compound & space group & case & method & remark & result & measured \\
\hline
Pb5S2Se3 & I4/mmm & - & GGA-PBEsol & - & K$_{0}$ 56 GPa & - \\
TiSiC2 & P63mc & (10-10) surface, 8.3 Å film & PET-OMAD-S (machine-learned potential) & - & surface energy 1.73 J m-2 & - \\
intermetallic RuCuAl$_{4}$ & I422 & - & GGA-PBEsol & - & lowest optical phonon frequency at Γ (imaginary shown as negative) 148.1 cm^-1 & - \\
HfSTe & P3m1 & isolated sheet, 4-layer stack & rev-vdW-DF2 & doubtful & WF 4.24 eV & - \\
InGa$_{3}$P$_{2}$As$_{2}$ & Pm & - & GGA-PBEsol & - & G$_{H}$ 41.08 GPa; VRH Young's modulus 103.5 GPa; E$_{mix}$ (ref. In$_{2}$PAs and Ga$_{2}$PAs, both Pmn21) 12.36 meV per atom; ν (Hill average) 0.260; empirically estimated Vickers hardness 6.204 GPa; v$_{L}$ (polycrystal) 5.074 km/s & - \\
wurtzite aluminium nitride & P6$_{3}$mc & (11$\bar{2}$0) surface, thickness t = 6.3 Å & MACE-MPA-0 (machine-learned potential) & - & surface energy 2.11 J m-2 & - \\
cubic indium mononitride & - & neutral native In interstitial, periodic cell with 32 atoms & SCAN & - & calculated largest E$_{g}$ near the Fermi energy 0.288 eV; calculated E$_{LUMO}$ − E$_{HOMO}$ 0.000 eV & undoped InN (zincblende, F-43m): band gap 0.61 eV (direct) \\
ScAlO$_{3}$ (scandium orthoaluminate) & C2/m & (100) surface, thickness t = 12.5 Å & HSE & - & calculated band gap E$_{g}$ 6.06 eV & - \\